1. PbSbTeSeI (R3̄m): r2SCAN+rVV10 mass density 6.53 g/cm^3, decomposition energy (negative if stable) 17 meV/atom, cohesive energy of the solid 2.94 eV atom⁻¹
2. LaVO3 (Pnma): r2SCAN+U mass density 6.50 g/cm^3
3. Ni₂ScSi₃ (I4/mmm): r²SCAN mass density 4.39 g/cm^3, decomposition energy (negative if stable) 296 meV/atom, cohesive energy of the solid 4.94 eV atom⁻¹, density of states at the Fermi level 0.61 per eV per atom
4. IrNi₃ (Pm3̄m): r²SCAN mass density 13.13 g/cm^3, decomposition energy (negative if stable) 51 meV/atom, cohesive energy of the solid 5.23 eV atom⁻¹, density of states at the Fermi level 1.36 per eV per atom